When Ag2SiTe3 (#44) is calculated with revTPSS (remark: doubtful: it includes the strain energy of another functional's geometry), the formation energy from the elements is 0.0 eV per atom.